Computed values

[r2SCAN+rVV10] 12.5 cat.% Nb-doped tetragonal Hf0.5Zr0.5O2 (P42/nmc) with compensating vacancies on 3.12% of cation sites, σ = 0, single SQS configuration, Zr14Hf13Nb4O64 (remark: this method missed its lab check; the tetragonal cell is distorted, and is tetragonal only on average; linear only in small fields): average low-frequency dielectric constant at constant strain = 44.9, ε_min^S (static, smallest principal value) = 20.8, intermediate principal low-frequency dielectric constant at constant strain, ionic plus electronic = 55.0, largest principal static dielectric constant at fixed strain = 58.9
[optB88-vdW//r2SCAN+rVV10] pristine Cu(111), inhibitor layer of butyltrihydroxysilane (bound by Si(nBu)(OH)3 → SiC4H11O3* + ½ H2), cell footprint 1.48 nm² (remark: r2SCAN+rVV10 missed its lab check on layers' densities and losses): mean reaction energy of the molecules added between 4 and 4.7 per nm² = -1.54 eV, mean reaction energy of the molecules added between 4.7 and 5.4 per nm² = -1.02 eV, mean reaction energy of the molecules added between 5.4 and 6.1 per nm² = 3.01 eV
[r2SCAN+rVV10] Cl-passivated Si(001)-(2×1) with −1.5% biaxial in-plane strain, reaction SiH4(g) + Cl* → H* + SiH3Cl(g) (exchange with a surface group; the two bonds swap partners) at a surface Si atom, cell cross-section 2.29 nm² parallel to the surface: ΔZPE‡ (transition state minus adsorbed state) = 0.01 eV, zero-point energy correction to the transition-state energy relative to the separated reactants = 0.04 eV, ΔE_ZPE of adsorption, prior to reaction = 0.03 eV, ΔZPE of reaction (separated reactants → separated products) = 0.03 eV
[r2SCAN+rVV10] Hf(OEt)4 adsorbed on amorphous Si3N4 with 4.3 NH2 and 4.3 NH per nm², coverage 0.43 per nm², intact (remark: one small patch, and a learned potential made the glass; the surface is metastable, as it has a lower form): adsorbate charge state from Bader charge analysis (net charge, electron gain negative) = -0.18 e, adsorbate-induced shift of the vacuum level = 0.01 eV